Calculated properties

Formula & Symmetry & Theory & Calculated band gap [eV] \\
\hline
CO$_4$Si & No. 216 & PBEsol & 5.85 \\